{"formula": "ZrNbO4", "sg": "I41md", "case": "(101) surface, ending in half a plane of Nb over O and ZrO2", "xc": "r2SCAN", "workfunction [eV]": 3.63}
{"formula": "YSc4O", "sg": "Cmcm", "case": "(021) surface, ending in Y over Sc", "xc": "r2SCAN", "workfunction [eV]": 3.05}
{"formula": "CoNb3S6", "sg": "P6_322, no. 182", "case": "(0001) facet, 3 S termination above 3 Nb", "xc": "r2SCAN", "workfunction [eV]": 6.19}
{"formula": "MgY4Zn3", "sg": "Pmmm, no. 47", "case": "(001) facet, YZn termination above Y", "xc": "r2SCAN", "workfunction [eV]": 3.63}
{"formula": "Ge2Li3Na", "sg": "Pnma, no. 62", "case": "(001) facet, a half-occupied layer of Na termination above Ge", "xc": "r2SCAN", "workfunction [eV]": 3.45}
{"formula": "PdAu4In2", "sg": "Cmmm", "case": "(110) surface, ending in AuIn over PdAu", "xc": "r2SCAN", "workfunction [eV]": 4.28}
{"formula": "AlFe3Si2", "sg": "P4/mmm, no. 123", "case": "(100) facet, a half-occupied layer of AlSi2 termination above 3 Fe", "xc": "r2SCAN", "workfunction [eV]": 4.49}
{"formula": "Ti5C4N", "sg": "Immm", "case": "(001) surface, ending in half a plane of TiN over TiC", "xc": "r2SCAN", "workfunction [eV]": 3.12}
{"formula": "Li3Ta12O31", "sg": "Pm", "case": "(001) surface, ending in O over LiTaO2, TaO, O and O", "xc": "r2SCAN", "workfunction [eV]": 4.37}
{"formula": "Ca2PdAuAs2", "sg": "P-6m2", "case": "(10-10) surface, ending in half a plane of Ca over PdAs", "xc": "r2SCAN", "workfunction [eV]": 2.74}
{"formula": "Cu2ErSi2", "sg": "I4/mmm, no. 139", "case": "(001) facet, Si termination above 2 Cu", "xc": "r2SCAN", "workfunction [eV]": 4.77}
{"formula": "AgHf2", "sg": "I4/mmm, no. 139", "case": "(001) facet, Hf termination above Hf", "xc": "r2SCAN", "workfunction [eV]": 3.93}
{"formula": "CaCu4Si4Y", "sg": "P4/mmm, no. 123", "case": "(100) facet, CaCu2Si2 termination above YCu2Si2", "xc": "r2SCAN", "workfunction [eV]": 4.11}
{"formula": "CoGa8Tb2", "sg": "P4/mmm, no. 123", "case": "(001) facet, TbGa termination above 2 Ga", "xc": "r2SCAN", "workfunction [eV]": 3.08}
{"formula": "PaN", "sg": "Fm-3m", "case": "(111) surface, ending in N over Pa", "xc": "r2SCAN", "workfunction [eV]": 4.44}
{"formula": "As2CoU", "sg": "P4/nmm, no. 129", "case": "(001) facet, U termination above As", "xc": "r2SCAN", "workfunction [eV]": 2.69}